{"formula": "gas-phase ligand exchange Al(CH3)2Cl + Si(CH3)3(N(CH3)2) → Al(N(CH3)2)(CH3)2 + SiCl(CH3)3", "xc": "ωB97X-D3(BJ)", "Al-N distance (new bond in the first product) [Å]": 1.78, "Al-N Mayer bond order (new bond in the first product)": 1.14, "Hirshfeld charge on the Al in the first product [e]": 0.57, "Si-Cl distance (new bond in the second product) [Å]": 2.08, "Si-Cl Mayer bond order (new bond in the second product)": 1.09, "Hirshfeld charge on the Si in the second product [e]": 0.39}